Computed values

| crystal | case | theory | remark | solution energy (taking up corundum and H2O and giving off monoclinic ZrO2) [eV per Al] |
|---|---|---|---|---|
| vacuum-separated ZrO2 (111) slab containing 6 cation planes and constructed from the non-centrosymmetric orthorhombic structure (space group Pca2_1) | polar axis c, with 1 × (OH⁻ added on the positive face and H⁺ added on the negative face), doped with 1 Al for Zr and 1 interstitial H per 46 Å² cell, dopants in the outermost cation layer at the polarization's negative face | PBEsol on r²SCAN+rVV10 geometries | not checked against measurements; includes a lasting rearrangement of the host | -0.304 |